Crystal; Symmetry; Case; Functional; Remark; Formation energy E_f [eV]
Cu₂LaO₄; I4₁/a, #88; neutral oxygen vacancy (V_O), 28 atoms per supercell, pure elements as reference; r2SCAN; -; 2.40
GaAl2As2Sb; P1; neutral Ga-on-As antisite (site 2 of 4), 48-atom cell, from the pure elements; HSE06; doubtful: it includes the strain energy of another functional's geometry; 3.01
CaPd₆Y; P6̄m2, #187; neutral yttrium self-interstitial (Yᵢ), 24 atoms per supercell, pure elements as reference; HSE06; doubtful: it includes the strain energy of another functional's geometry; 2.04
TaW8; I4/mmm; neutral W vacancy (next to 2 Ta and 6 W), 27-atom cell, Ta-rich; r2SCAN+D3(BJ)-ATM; doubtful; 4.06
LaPtSb; P6₃mc, #186; neutral antimony vacancy (V_Sb), 24 atoms per supercell, pure elements as reference; HSE06; doubtful: it includes the strain energy of another functional's geometry; 3.55
La₃MgO; Pm3̄m, #221; neutral magnesium antisite on the lanthanum site (Mg_La), 40 atoms per supercell, pure elements as reference; PET-OMAD-S (machine-learned potential); -; 0.54
Cu₃Rh₃S₈; R3̄m, #166; neutral rhodium antisite on the copper site (Rh_Cu) (4-fold site), 28 atoms per supercell, pure elements as reference; HSE06; doubtful: it includes the strain energy of another functional's geometry; -0.46
Al₄Ca₂CuPd; Amm2, #38; neutral palladium vacancy (V_Pd), 32 atoms per supercell, pure elements as reference; r2SCAN+D3(BJ)-ATM; -; 2.87
AgMgSn; F4̄3m, #216; neutral magnesium antisite on the silver site (Mg_Ag), 24 atoms per supercell, pure elements as reference; PBEsol; -; 0.67
CN₂Zr₆; P3̄1m, #162; neutral carbon self-interstitial (Cᵢ), 27 atoms per supercell, pure elements as reference; r2SCAN+D3(BJ); -; -2.28
As₃Ga₇N₂P₂; P1, #1; neutral gallium vacancy (V_Ga) (site 4 of 7), 28 atoms per supercell, pure elements as reference; PBEsol+D3(BJ); doubtful: it includes the strain energy of another functional's geometry; 3.21
MnPt₂Zr; P4/mmm, #123; neutral manganese antisite on the platinum site (Mn_Pt), 32 atoms per supercell, pure elements as reference; r2SCAN; -; 1.39
AsIn₆N₅; Cm, #8; neutral indium vacancy (V_In) (site 1 of 4), 36 atoms per supercell, pure elements as reference; r2SCAN; -; 2.98
CrAu6In; P4/mmm; neutral Au-on-In antisite, 32-atom cell, from the pure elements; r2SCAN+rVV10; not the ground state; 0.38
GaMnPd₂; P4/mmm, #123; neutral palladium antisite on the gallium site (Pd_Ga), 32 atoms per supercell, pure elements as reference; HSE06; doubtful: it includes the strain energy of another functional's geometry; -0.24
Ca₃Ir₂Si₄; C2/m, #12; neutral iridium antisite on the silicon site (Ir_Si) (next to 3 Ir), 27 atoms per supercell, pure elements as reference; LDA; doubtful: it includes the strain energy of another functional's geometry; 2.22
Ag₂CaZn₂; I4/mmm, #139; neutral calcium vacancy (V_Ca), 25 atoms per supercell, pure elements as reference; r2SCAN+D3(BJ)-ATM; -; 3.00
ordered In₀.₁₂₅Ga₀.₈₇₅As; Pm, #6; neutral hydrogen in an interstitial position (Hᵢ), 32 atoms per supercell, pure elements as reference; HSE06; doubtful: it includes the strain energy of another functional's geometry; 2.10
As₄Ca₂CuPt₃; P4̄m2, #115; neutral copper antisite on the arsenic site (Cu_As) (site 1 of 3), 30 atoms per supercell, pure elements as reference; HSE06; doubtful: it includes the strain energy of another functional's geometry; 0.55
La₃LuO₉Y₂; P3m1, #156; neutral yttrium vacancy (V_Y) (site 1 of 2), 30 atoms per supercell, pure elements as reference; r2SCAN; -; 12.30
DyIr₂Si₂; I4/mmm, #139; neutral iridium vacancy (V_Ir), 25 atoms per supercell, pure elements as reference; MACE-MPA-0 (machine-learned potential); -; 2.33
Li2MgCdBi2; P-4m2; neutral Bi vacancy, 24-atom cell, from the pure elements; HSE06; doubtful: it includes the strain energy of another functional's geometry; 2.55
Ca₃Ge₄Ir₄; I4̄3m, #217; neutral germanium antisite on the iridium site (Ge_Ir), 33 atoms per supercell, pure elements as reference; r2SCAN+SOC; doubtful: it includes the strain energy of another functional's geometry; 1.65
Pt₄Se₁₀Ti; P3̄m1, #164; neutral selenium antisite on the platinum site (Se_Pt) (site 2 of 2), 45 atoms per supercell, pure elements as reference; PET-OMat-S (machine-learned potential); doubtful: it includes the strain energy of another functional's geometry; 1.88
YScPd2; Fm-3m; neutral Sc vacancy, 32-atom cell, from the pure elements; LDA; -; 1.67
ordered Cd₀.₆₂₅Hg₀.₃₇₅Te; P4̄, #81; neutral cadmium vacancy (V_Cd) (site 2 of 4), 32 atoms per supercell, pure elements as reference; MS0; doubtful: it includes the strain energy of another functional's geometry; 2.59
Fe₄Ni₃Pt; P4/mmm, #123; neutral nickel vacancy (V_Ni) (site 2 of 3), 32 atoms per supercell, pure elements as reference; r2SCAN; -; 1.64
Li₂MnO₆Te; C2, #5; neutral hydrogen in an interstitial position (Hᵢ), 30 atoms per supercell, pure elements as reference; r2SCAN+rVV10; doubtful: it includes the strain energy of another functional's geometry; -0.48
Cd₃HgSe₂Te₂; Amm2, #38; neutral selenium antisite on the mercury site (Se_Hg), 32 atoms per supercell, pure elements as reference; HSE06; -; 1.89
CdCu₄Yb; F4̄3m, #216; neutral copper antisite on the cadmium site (Cu_Cd), 24 atoms per supercell, pure elements as reference; PBEsol; -; 0.61
Al₂CuMgPd₂Y₃; Amm2, #38; neutral copper antisite on the palladium site (Cu_Pd), 36 atoms per supercell, pure elements as reference; BLYP; doubtful: it includes the strain energy of another functional's geometry; 1.32
GaIr₂SnSr; P4/nmm, #129; neutral carbon in an interstitial position (Cᵢ), 30 atoms per supercell, pure elements as reference; MACE-MPA-0 (machine-learned potential); -; 1.59